Formula	Symmetry	System	Method	Remark	Result	experimental value
Pd₃Au	No. 65	-	HSE06	-	volume 15.6 Å³/atom	-
CuAg	No. 123	ε_[110] = -2.25%, uniaxial	LDA	-	density of states N(E) averaged over approximately EF ± 0.2 eV 0.268 states/eV per atom; average band velocity magnitude at EF 10.39 10⁵ m/s; energy difference ΔE with respect to the unstrained lattice 1.412 meV atom⁻¹; uniaxial tensile stress (negative in compression) -1.535 GPa	-
IrNb₅	No. 65	at p = 8 GPa	MS-B86bl	-	calculated band-gap energy 0.00 eV	-
Al₇NSb₆	No. 119	-	MS0	-	harmonic mean of the directional hole effective masses 0.243 m_0	-
CuAu-ordered CuInS2	P-4m2	-0.5% uniaxial strain along [110]	rMS-RPBEl	-	strong-absorption onset (α = 10 μm⁻¹) 1.705 eV; reflectance at 589 nm 25.05 %; n at 589 nm 2.758; 589 nm extinction coefficient 0.772; n at 193 nm 1.895; 193 nm extinction coefficient 1.680	unstrained CuInS2 (chalcopyrite, I-42d): refractive index = 2.6
Sn₃Ge₄Si₃	No. 44	biaxial ε∥ = +1.5%, (001) plane	N12	-	density of states N(E) averaged over approximately EF ± 0.2 eV 0.020 states/eV per atom	-
C₄H₉NO₄S	No. 7	-	HSE06+D3	-	calculated smallest direct gap 5.732 eV	-
MoCa₂O₅	No. 5	-	PBEsol0	-	calculated smallest direct gap 5.298 eV	-
Ga₂CuAu₄Mn	No. 123	-	LDA	not the ground state	volume 15.1 Å³/atom	-
MgHf2B6	P6/mmm	-	LDA	-	calculated band-gap energy 0.00 eV	-
Pb₅S₂SeTe₂	No. 107	biaxial ε∥ = +0.8%, (110) plane	PBEsol	-	calculated band-gap energy 0.50 eV	-
Pd₇Fe₂	No. 69	↑↓↑↓ spin stacking of (010) planes	PBEsol	-	crystallographic density Dx 11.28 g/cm3; ⟨dNN⟩ 2.643 Å	-
Pb3Cd2S5	C2/m	-	r2SCAN	-	E_f -0.67 eV per atom	-
SnSi₄	No. 44	-	sX-LDA	-	calculated smallest direct gap 0.288 eV	-
Cd₂Mg₂S₃Se	No. 38	-	HSE06	-	unit-cell parameter a 4.133 Å; b-axis lattice constant 8.290 Å; unit cell dimension c 11.62 Å; crystallographic density Dx 3.742 g/cm3; ⟨dNN⟩ 2.496 Å	-
Ti4AlSnC2	P-6m2	-	LDA	-	E_f -0.80 eV per atom	-